Within r²SCAN, Si-terminated fluorite-type CoSi2(111) with one H adatom per surface cell (as-cut spacing of 0.77 Å from the top layer to the (Co) layer below, A = 147 Å² per surface cell) is found to have an average Co–H bond length between deposited atoms and the substrate of 1.60 Å and an average Si–H bond length between deposited atoms and the substrate of 1.71 Å.